Simulation summary

InBP2 (R3m, no. 160), (11-20) slab, thickness t = 5.5 Å by GGA-PBE => surface energy 0.08 J m-2
BaMn2P2 (I4/mmm), (101) surface, 10.8 Å film by GGA-PBEsol => surface energy 1.40 J m-2
iridium (Ir), (110) slab, thickness t = 8.1 Å by r2SCAN+rVV10 (remark: doubtful: it includes the strain energy of another functional's geometry) => surface energy 3.46 J m-2
scandium aluminate (ScAlO3) (R3c, no. 161), (11-20) slab, thickness t = 7.5 Å by rigid-ion Morse (force field) => surface energy 2.12 J m-2
orthorhombic zinc germanium nitride (Pna21, no. 33), (100) slab, thickness t = 8.2 Å by PET-MAD-S 1.6+D3(BJ) (machine-learned potential) => surface energy 2.05 J m-2
Mg3STe2 (P3m1, no. 156), (11-20) slab, thickness t = 4.4 Å by r2SCAN meta-GGA (remark: doubtful: it includes the strain energy of another functional's geometry) => surface energy 0.31 J m-2
chalcopyrite CuGaSe2 (I-42d), (110) surface, 7.8 Å film by r2SCAN meta-GGA (remark: doubtful: it includes the strain energy of another functional's geometry) => surface energy 0.42 J m-2
GST (Ge2Sb2Te5) (Cm, no. 8), (010) slab, thickness t = 6.0 Å by revPBE (remark: doubtful: it includes the strain energy of another functional's geometry) => surface energy 0.05 J m-2
In2AlN3 (Cmc21), (100) surface, 10.3 Å film by PET-MAD-S 1.6 (machine-learned potential) => surface energy 1.63 J m-2
ordered Cd0.5Hg0.5S (P3m1, no. 156), (11-20) slab, thickness t = 8.3 Å by PET-MAD-S 1.6 (machine-learned potential) => surface energy 0.31 J m-2
AlGa4P4As (R3m, no. 160), (11-20) slab, thickness t = 5.8 Å by WC (remark: doubtful: it includes the strain energy of another functional's geometry) => surface energy 0.91 J m-2
Si9C (R3m, no. 160), (11-20) slab, thickness t = 5.5 Å by PET-MAD-S 1.6 (machine-learned potential) => surface energy 1.27 J m-2
InCd3 (Immm, no. 71), (010) slab, thickness t = 11.1 Å by GGA-PBEsol => surface energy 0.34 J m-2
GaAlO3 (Pmn21), (100) surface, 7.7 Å film by GGA-PBE (remark: doubtful: it includes the strain energy of another functional's geometry) => surface energy 1.14 J m-2
Sn8AuPd (C222, no. 21), (100) slab, thickness t = 6.6 Å by GGA-PBE => surface energy 0.39 J m-2
Ti2NbN3 (I4/mmm), (001) surface, 19.2 Å film by rVV10 (remark: doubtful: it includes the strain energy of another functional's geometry) => surface energy 1.61 J m-2
GaAlP2 (P3m1), (11-20) surface, 5.7 Å film by PET-OMAD-S+D3(BJ) (machine-learned potential) => surface energy 1.19 J m-2
CuBiSeO (P4/nmm, no. 129), (100) slab, thickness t = 3.9 Å by DFT-LDA => surface energy 0.58 J m-2
Al4C2Si (R-3m, no. 166), (11-20) slab, thickness t = 3.6 Å by r2SCAN meta-GGA (remark: doubtful: it includes the strain energy of another functional's geometry) => surface energy 1.22 J m-2
ZnTe (F-43m), (110) surface, 4.4 Å film by GGA-PBEsol (remark: doubtful: it includes the strain energy of another functional's geometry) => surface energy 0.35 J m-2 [experimental value: surface energy 0.56 J/m² ((110) face, fracture energy, fracture experiments)]
SnGeO4 (Pmn21), (100) surface, 6.1 Å film by MACE-MPA-0 (machine-learned potential) => surface energy 1.14 J m-2
CuNiCoRu (I-4m2, no. 119), (100) slab, thickness t = 7.1 Å by GGA-PBE (remark: doubtful: it includes the strain energy of another functional's geometry) => surface energy 2.26 J m-2
Sr4As2O (I4/mmm, no. 139), (100) slab, thickness t = 12.0 Å by SevenNet-0 (machine-learned potential) => surface energy 0.48 J m-2
Sc2InAl3N6 (P31m), (10-10) surface, 14.8 Å film by DFT-LDA (remark: doubtful: it includes the strain energy of another functional's geometry) => surface energy 1.59 J m-2
monoclinic copper germanium sulfide, (010) slab, thickness t = 16.7 Å by PW91 (remark: doubtful: it includes the strain energy of another functional's geometry) => surface energy 0.37 J m-2
TaP4 (P4/mmm, no. 123), (101) slab, thickness t = 8.1 Å by AM05 => surface energy 1.01 J m-2
GaIn2AsP2 (Cc, no. 9), (010) slab, thickness t = 6.2 Å by GGA-PBEsol => surface energy 0.70 J m-2
Ni4MoV (C2/m, no. 12), (110) slab, thickness t = 9.8 Å by PET-OMat-S (machine-learned potential) => surface energy 2.85 J m-2
ilmenite magnesium metastannate, (11-20) slab, thickness t = 10.7 Å by rigid-ion Morse (force field) => surface energy 1.93 J m-2
ordered W0.5Mo0.5Si2 (C2/m, no. 12), (100) slab, thickness t = 7.8 Å by DFT-LDA => surface energy 2.73 J m-2
Ge3C (R3m, no. 160), (11-20) slab, thickness t = 7.2 Å by GGA-PBE (remark: doubtful: it includes the strain energy of another functional's geometry) => surface energy 0.52 J m-2
silicon carbide (SiC) (R3m, no. 160), (11-20) slab, thickness t = 6.2 Å by revPBE (remark: doubtful: it includes the strain energy of another functional's geometry) => surface energy 2.68 J m-2 [experimental value: SiC (phase not stated): mean surface energy 2.8 J/m² (ceramic)]